Calculated properties

alpha-Al2O3 (R-3c), Rh on Al's site, charge +1, spin 1/2, about C1 symmetry, nucleus: O with 3 Al at 1.86 to 2.01 Å and 1 Rh at 1.94 Å, 1.94 Å from the atom with the most spin; HSE06; oxygen-17 hyperfine interaction tensor eigenvalue closest to zero: 3.62 MHz; intermediate-magnitude principal value of the ¹⁷O hyperfine tensor: 5.81 MHz; ¹⁷O principal hyperfine coupling constant (largest in magnitude): -31.8 MHz; A_iso^core(¹⁷O): 8.40 MHz
HZO (Pc, no. 7), tungsten replacing hafnium adjacent to yttrium replacing hafnium, polar orthorhombic phase, Hf and Zr in alternate (001) planes, charge -1, spin 1, about C1 symmetry, nucleus: O with 1 W at 2.10 Å, 2 Zr at 2.17 to 2.25 Å and 1 Hf at 2.23 Å, 2.1 Å from the atom with the most spin; HSE06; oxygen-17 hyperfine interaction tensor eigenvalue closest to zero: 0.71 MHz; intermediate-magnitude principal value of the ¹⁷O hyperfine tensor: -1.95 MHz; ¹⁷O principal hyperfine coupling constant (largest in magnitude): 5.30 MHz; A_iso^core(¹⁷O): 1.32 MHz
anatase TiO2 (I41/amd), Bi on Ti's site, charge 0, spin 1/2, about D2d symmetry, nucleus: O with 2 Ti at 1.97 to 1.99 Å and 1 Bi at 2.18 Å, 2.18 Å from the atom with the most spin, mean of 2 alike; HSE06 (remark: this charge is never the stable one); oxygen-17 hyperfine interaction tensor eigenvalue closest to zero: -6.37 MHz; intermediate-magnitude principal value of the ¹⁷O hyperfine tensor: -6.48 MHz; ¹⁷O principal hyperfine coupling constant (largest in magnitude): -63.0 MHz; A_iso^core(¹⁷O): 15.9 MHz
monoclinic ZrO2 (P21/c), Ni on Zr's site, charge -1, spin 1/2, about C1 symmetry, nucleus: O with 1 Ni at 1.86 Å and 2 Zr at 2.07 to 2.08 Å, 1.86 Å from the atom with the most spin; HSE06; oxygen-17 hyperfine interaction tensor eigenvalue closest to zero: 12.3 MHz; intermediate-magnitude principal value of the ¹⁷O hyperfine tensor: -14.1 MHz; ¹⁷O principal hyperfine coupling constant (largest in magnitude): -14.4 MHz; A_iso^core(¹⁷O): -9.20 MHz
monoclinic hafnium dioxide, strontium replacing hafnium adjacent to tungsten replacing hafnium, charge +1, spin 1/2, about C1 symmetry, nucleus: O with 1 O at 2.07 Å and 4 Hf at 2.21 to 2.49 Å, 2.07 Å from the atom with the most spin; HSE06 (remark: this charge is never the stable one); oxygen-17 hyperfine interaction tensor eigenvalue closest to zero: -8.05 MHz; intermediate-magnitude principal value of the ¹⁷O hyperfine tensor: -9.22 MHz; ¹⁷O principal hyperfine coupling constant (largest in magnitude): -226 MHz; A_iso^core(¹⁷O): 62.1 MHz
MgO (Fm-3m), B on Mg's site next to a vacancy of Mg, charge 0, spin 1/2, about Cs symmetry, nucleus: O with 5 Mg at 2.13 to 2.23 Å, with the most spin; HSE06 (remark: HSE06, which gave the structure, may spread the hole too far); oxygen-17 hyperfine interaction tensor eigenvalue closest to zero: 70.8 MHz; intermediate-magnitude principal value of the ¹⁷O hyperfine tensor: 70.8 MHz; ¹⁷O principal hyperfine coupling constant (largest in magnitude): -275 MHz; A_iso^core(¹⁷O): 96.8 MHz
rutile SnO2 (P42/mnm), Ca on Sn's site, charge +1, spin 3/2, about Cs symmetry, nucleus: O with 3 Sn at 2.04 to 2.12 Å, 2.8 Å from the atom with the most spin, mean of 2 alike; HSE06 (remark: the ground state is unsure); oxygen-17 hyperfine interaction tensor eigenvalue closest to zero: 1.66 MHz; intermediate-magnitude principal value of the ¹⁷O hyperfine tensor: -2.78 MHz; ¹⁷O principal hyperfine coupling constant (largest in magnitude): -3.70 MHz; A_iso^core(¹⁷O): 2.54 MHz
α-quartz GeO2 (P3121), Hf on Ge's site, charge +1, spin 1/2, about C1 symmetry, nucleus: O with 2 Ge at 1.71 to 1.75 Å, 2.83 Å from the atom with the most spin; HSE06; oxygen-17 hyperfine interaction tensor eigenvalue closest to zero: 7.70 MHz; intermediate-magnitude principal value of the ¹⁷O hyperfine tensor: 7.84 MHz; ¹⁷O principal hyperfine coupling constant (largest in magnitude): -10.8 MHz; A_iso^core(¹⁷O): 5.03 MHz